- FeNi7 intermetallic in Fm-3m: r2SCAN maximum local magnetic moment 3.13 μB, saturation magnetic polarisation Js 1.09 T, absolute spin polarisation at the Fermi level 67 %, energy advantage of parallel spin alignment over the best alternative arrangement 61 meV per magnetic atom
- B2 TiZn, double counting: fixed, bands: r2scan, kelvin: 600: r²SCAN+DMFT at 600 K with a fixed double counting proportion of states on the magnetic ions at the poorer edge of the DMFT band gap, defined as 0 if the gap is absent or set by a broad band 0.00 %
- bismuth selenide BiSe2 in C2/m, (001) slab: r²SCAN+rVV10 surface formation energy 0.26 J/m²
- BiSb3S6 in P21/m: r²SCAN+rVV10 average volume per atom 24.8 Å³/atom
- titanium phosphide TiP2 in Pnma, compare: mixture: PBEsol V0 (PBEsol) 13.73 Å³/atom, E_f (PBEsol) -0.963 eV atom⁻¹
- Th2Zn17-type Sm2Fe17N3: r2SCAN (remark: 4f moments left out) magnetic moment 2.03 μ_B/atom [experiment: saturation moment per atom 1.59 μB (298 K, approximate value)]
- thorium nickel carbide Th4Ni2C5 in Pmmm: r2SCAN theoretical density 10.52 g cm⁻³, energy above the convex hull of competing phases 56 meV atom⁻¹, cohesive energy of the solid 6.85 eV atom⁻¹, density of states at the Fermi level 0.77 per eV per atom
- Cs3AuSn4 in Pmmn, start: r²SCAN, carriers: electrons: G₀W₀@r²SCAN minimum eigenvalue of the G0W0 electron effective mass tensor 0.35 m_e, largest principal electron effective mass (G₀W₀) 1.08 m_e, n-type DOS effective mass md* at the G₀W₀ level 0.82 m_e, assured m*_DOS,e (G₀W₀) 0.82 m_e, electron Fermi-surface complexity factor from one-shot GW 2, assured Fermi surface complexity factor for electrons from G0W0 2